Calculated properties

[r2SCAN+rVV10] GdPt2Sn (space group P6_3/mmc, hexagonal) (remark: the magnetic order is undecided): maximum on-site magnetic moment = 7.06 Bohr magnetons, volume magnetization μ_0M = 1.04 T, abs((N_↑ − N_↓)/(N_↑ + N_↓)) at E_F = 5 %, magnetic energy difference ΔE = E_other − E_FM (lowest-energy other order) = 1 meV per magnetic atom
[DFT (PBE)] MnFe2Co (space group Fm-3m, cubic): maximum on-site magnetic moment = 2.39 Bohr magnetons, volume magnetization μ_0M = 2.03 T, abs((N_↑ − N_↓)/(N_↑ + N_↓)) at E_F = 53 %, magnetic energy difference ΔE = E_other − E_FM (lowest-energy other order) = 75 meV per magnetic atom
[r2SCAN meta-GGA] CaRu3Si2 (space group P6/mmm, hexagonal): maximum on-site magnetic moment = 0.45 Bohr magnetons, volume magnetization μ_0M = 0.00 T, abs((N_↑ − N_↓)/(N_↑ + N_↓)) at E_F = 0.0 %, magnetic energy difference ΔE = E_other − E_FM (lowest-energy other order) = -2 meV per magnetic atom
[r2SCAN meta-GGA] U2Mn3FeGe4 (space group P4/nmm, tetragonal) (remark: the magnetic order is undecided): maximum on-site magnetic moment = 3.59 Bohr magnetons, volume magnetization μ_0M = 0.56 T, abs((N_↑ − N_↓)/(N_↑ + N_↓)) at E_F = 33 %, magnetic energy difference ΔE = E_other − E_FM (lowest-energy other order) = -62 meV per magnetic atom
[r2SCAN+U] Sr2CoO3 (space group C2/m, monoclinic): maximum on-site magnetic moment = 2.45 Bohr magnetons, volume magnetization μ_0M = 0.00 T, magnetic energy difference ΔE = E_other − E_FM (lowest-energy other order) = -77 meV per magnetic atom
[r2SCAN meta-GGA] Ni15Al4Sn (space group P4/mmm, tetragonal) (remark: the magnetic order is undecided): maximum on-site magnetic moment = 0.40 Bohr magnetons, volume magnetization μ_0M = 0.20 T, abs((N_↑ − N_↓)/(N_↑ + N_↓)) at E_F = 62 %, magnetic energy difference ΔE = E_other − E_FM (lowest-energy other order) = 0.0 meV per magnetic atom
[r2SCAN meta-GGA] CoPt2Zn (space group P4/mmm): maximum on-site magnetic moment = 2.18 Bohr magnetons, volume magnetization μ_0M = 0.00 T, abs((N_↑ − N_↓)/(N_↑ + N_↓)) at E_F = 0.0 %, magnetic energy difference ΔE = E_other − E_FM (lowest-energy other order) = -105 meV per magnetic atom
[r2SCAN meta-GGA] Mo3Se3I (space group R-3, rhombohedral) (remark: the magnetic order is undecided): maximum on-site magnetic moment = 0.16 Bohr magnetons, volume magnetization μ_0M = 0.07 T, abs((N_↑ − N_↓)/(N_↑ + N_↓)) at E_F = 3 %, magnetic energy difference ΔE = E_other − E_FM (lowest-energy other order) = 0.0 meV per magnetic atom